According to scalar-relativistic CCSD(T), a free pair of neutral germanium and osmium atoms (lowest-energy state found, classical scattering from the repulsive branch, as a function of c.m. collision energy) (remark: not checked against measurements; less sure, as one determinant describes the pair poorly) has a momentum-transfer cross section at 100 eV of 4.59 Å². At the scalar-relativistic MP2 level, a free pair of neutral arsenic and mercury atoms (lowest-energy state found, classical scattering from the repulsive branch, as a function of c.m. collision energy) (remark: not checked against measurements) shows a momentum-transfer cross section at 100 eV of 4.90 Å², a momentum-transfer cross section at 300 eV of 3.22 Å², a momentum-transfer cross section at 1000 eV of 1.83 Å² and a momentum-transfer cross section at 3000 eV of 1.01 Å². According to scalar-relativistic Hartree-Fock, a free pair of neutral chromium and bromine atoms (lowest-energy state found, classical scattering from the repulsive branch, as a function of c.m. collision energy) (remark: not checked against measurements) has a momentum-transfer cross section at 100 eV of 4.04 Å², a momentum-transfer cross section at 300 eV of 2.44 Å², a momentum-transfer cross section at 1000 eV of 1.25 Å² and a momentum-transfer cross section at 3000 eV of 0.613 Å². At the scalar-relativistic CCSD(T) level, an isolated pair of neutral Cl and Ag atoms (lowest electronic state found, classical scattering by the repulsive part of the potential, by centre-of-mass energy) (remark: not checked against measurements) shows a momentum-transfer cross section at 100 eV of 3.83 Å², a momentum-transfer cross section at 300 eV of 2.39 Å², a momentum-transfer cross section at 1000 eV of 1.29 Å² and a momentum-transfer cross section at 3000 eV of 0.627 Å². At the scalar-relativistic PBE0 level, a free pair of neutral vanadium and tungsten atoms (lowest-energy state found, classical scattering from the repulsive branch, as a function of c.m. collision energy) (remark: not checked against measurements) shows a momentum-transfer cross section at 100 eV of 3.82 Å², a momentum-transfer cross section at 300 eV of 2.55 Å², a momentum-transfer cross section at 1000 eV of 1.49 Å² and a momentum-transfer cross section at 3000 eV of 0.811 Å². According to scalar-relativistic PBE0, a free pair of neutral lithium and antimony atoms (lowest-energy state found, classical scattering from the repulsive branch, as a function of c.m. collision energy) (remark: not checked against measurements) has a momentum-transfer cross section at 100 eV of 2.23 Å², a momentum-transfer cross section at 300 eV of 1.18 Å², a momentum-transfer cross section at 1000 eV of 0.490 Å² and a momentum-transfer cross section at 3000 eV of 0.196 Å². According to scalar-relativistic PBE0, a free pair of neutral scandium and hafnium atoms (lowest-energy state found, classical scattering from the repulsive branch, as a function of c.m. collision energy) (remark: not checked against measurements) has a momentum-transfer cross section at 100 eV of 4.14 Å², a momentum-transfer cross section at 300 eV of 2.60 Å², a momentum-transfer cross section at 1000 eV of 1.44 Å² and a momentum-transfer cross section at 3000 eV of 0.762 Å². According to scalar-relativistic LDA, an isolated pair of neutral Be atoms (lowest electronic state found, classical scattering by the repulsive part of the potential, by centre-of-mass energy) (remark: not checked against measurements) has a momentum-transfer cross section at 100 eV of 0.800 Å², a momentum-transfer cross section at 300 eV of 0.323 Å², a momentum-transfer cross section at 1000 eV of 0.0933 Å² and a momentum-transfer cross section at 3000 eV of 0.0228 Å².